Simulation summary

ordered AlSb0.25As0.75 (space group P-43m)
functional: PET-OMat-S (machine-learned potential)
volume per atom: 25.1 Å^3/atom

Cd8S4Se3Te (space group Pm)
functional: GGA-PBE
volume per atom: 28.6 Å^3/atom